Experiment gives AsBiO4 (I41/a) a density of 7.64 g/cm³ (tetrarooseveltite, scheelite type, from X-ray cell). tetrarooseveltite (AsBiO4) was studied in r2SCAN, where its ρ equals 7.60 g/cm³ and its cohesive energy equals 4.14 eV/atom.
cubic Al2Dy3Ni6 [No. 229] was studied in r2SCAN, where its ρ equals 8.57 g/cm³, its E_hull (compound itself excluded from the hull) equals -20 meV atom⁻¹ and its density of states at the Fermi energy equals 0.56 per eV per atom.
rhombohedral InMg2NbO6 [No. 146] was studied in r2SCAN, where its ρ equals 5.22 g/cm³, its E_hull (compound itself excluded from the hull) equals 26 meV atom⁻¹ and its cohesive energy equals 5.62 eV/atom.
rhombohedral As2Cu4Mg [No. 166] was studied in r2SCAN, where its ρ equals 6.88 g/cm³, its E_hull (compound itself excluded from the hull) equals 67 meV atom⁻¹, its cohesive energy equals 3.42 eV/atom and its density of states at the Fermi energy equals 0.21 per eV per atom.
Zn4Al [P-3m1] was studied in PBEsol, where its ρ equals 6.61 g/cm³ and its density of states at the Fermi energy equals 0.23 per eV per atom.
rhombohedral NdScTe3 [No. 161] was studied in r2SCAN, where its ρ equals 5.50 g/cm³ and its E_hull (compound itself excluded from the hull) equals 74 meV atom⁻¹.
Within r²SCAN+rVV10, orthorhombic Ag3Ba4F11 [No. 71] is found to have a ρ of 5.97 g/cm³ and a cohesive energy of 4.58 eV/atom.
rhombohedral LiO4RbSc2 [No. 166] was studied in r2SCAN, where its ρ equals 4.15 g/cm³ and its cohesive energy equals 5.77 eV/atom.
Within r²SCAN+rVV10, NaMgCl3 [R-3] is found to have a ρ of 2.29 g/cm³, an E_hull (compound itself excluded from the hull) of 5 meV atom⁻¹ and a cohesive energy of 3.57 eV/atom.
Within r2SCAN, cubic GaPd2Zr [No. 225] is found to have a ρ of 9.42 g/cm³, an E_hull (compound itself excluded from the hull) of 52 meV atom⁻¹, a cohesive energy of 4.93 eV/atom and a density of states at the Fermi energy of 0.65 per eV per atom.
Within r2SCAN, orthorhombic AlGeNb2Sb2 [No. 38] is found to have a ρ of 6.92 g/cm³, an E_hull (compound itself excluded from the hull) of 202 meV atom⁻¹, a cohesive energy of 4.43 eV/atom and a density of states at the Fermi energy of 0.35 per eV per atom.
Within r²SCAN+rVV10, trigonal IIrY [No. 164] (spin-unpolarized) is found to have a ρ of 7.73 g/cm³, a cohesive energy of 5.66 eV/atom and a density of states at the Fermi energy of 0.355 per eV per atom.